Simulation summary

With HSE, we obtain for V_Zn–Mg_Zn in ZnO (charge +1, spin 3/2, about Cs symmetry, nucleus: Zn with 4 O at 1.94 to 2.01 Å, 2.01 Å from the atom with the most spin, mean of 2 alike) (remark: the isotropic part lacks core polarization) a principal ⁶⁷Zn hyperfine value (smallest in size) of -4.86 MHz, a principal ⁶⁷Zn hyperfine value (middle in size) of -7.10 MHz and a principal ⁶⁷Zn hyperfine value (largest in size) of -7.22 MHz.